| formula | space group | system | functional | result |
|---|---|---|---|---|
| bismuth scandate (BiScO₃) | R3c | - | DFT-HSE06 | calculated least direct gap 4.28 eV |
| Nb₃Se₄ | P6₃/m | face: (1 0 1) | DFT-r2SCAN | mean surface energy of the equilibrium shape 0.67 J/m²; share of the equilibrium shape on its main form of face 57 %; flatness of the equilibrium shape 1; elongation of the equilibrium shape 1.26; sphericity of the equilibrium shape 0.93; formation energy of a 5 nm particle -0.908 eV per atom |
| Si₂Te | Cmcm | - | r²SCAN+D4 | shear modulus 21 GPa; Young's modulus 52 GPa |
| Sb₂TeSe₂ | R3̄m | - | optB86b-vdW | barrier to sliding 4.61 meV/Å² |